Simulation summary

[PET-OMAD-S (machine-learned potential)] ordered W0.0625Mo0.9375 [Pm-3m]: formation energy = 0.00 eV/atom
[hybrid DFT (HSE06)] Fe6BGe2 [P-62m] (remark: doubtful): formation energy = -0.03 eV/atom
[MACE-MPA-0 (machine-learned potential)] PdPt2CoGe2 [P-6m2]: formation energy = -0.24 eV/atom
[DFT-PBEsol] Cs3FeS4 [I4/mmm] (remark: not the ground state): formation energy = -0.66 eV/atom
[SevenNet-0 (machine-learned potential)] antiperovskite Ca3SnO: formation energy = -1.67 eV/atom
[DFT (LDA)] Ba2TlNbO6 [R-3] (remark: doubtful: it includes the strain energy of another functional's geometry): formation energy = -2.71 eV/atom
[PET-OMat-S (machine-learned potential)] Os4Ni5 [I4/mmm]: formation energy = 0.14 eV/atom
[WC] CaPdAgPb2 [I-4m2]: formation energy = -0.23 eV/atom
[MACE-MPA-0+D3(BJ) (machine-learned potential)] CdAl2SnO6 [P-3m1]: formation energy = -2.24 eV/atom
[DFT-PBEsol] Hf2Zr3N4 [P-3m1]: formation energy = -1.73 eV/atom
[vdW-DF-C09] Cd4SSeTe2 [I-42m]: formation energy = -0.44 eV/atom
[SevenNet-l3i5 (machine-learned potential)] MnFePd2 [I4/mmm] (remark: not the ground state): formation energy = -0.13 eV/atom
[PET-MAD-S 1.6 (machine-learned potential)] GeSi4C4Sn [Cm]: formation energy = 0.20 eV/atom
[hybrid DFT (HSE06)] Au6In2Ag [C2/m]: formation energy = -0.13 eV/atom
[DFT-PBEsol] PdCo3Ni3 [R3m]: formation energy = 0.07 eV/atom
[DFT-PBEsol] RbNaZnSe2 [C2/c]: formation energy = -0.95 eV/atom